Computed values

CaCu2CdZn2 (Cmmm) by DFT-r2SCAN => solar absorptance of a flat surface 23 %, plasmonic FOM (−Re ε/Im ε) at 555 nm 1.57, power reflection coefficient at 555 nm 73 %, daylight transmittance at a film thickness of 10 nm 46 %, polarization contrast in reflectance at 555 nm 14 points, ωp,mid/ωp,max (principal values) 0.86
C15 LuRh₂ (Fd3̄m, cubic) by r2SCAN+rVV10 => solar absorptance of a flat surface 33 %, plasmonic FOM (−Re ε/Im ε) at 633 nm 0.50, power reflection coefficient at 633 nm 69 %, daylight transmittance at a film thickness of 10 nm 18 %, polarization contrast in reflectance at 633 nm 0 points, avg. imaginary dielectric constant from band-to-band transitions (800–2500 nm) 61.1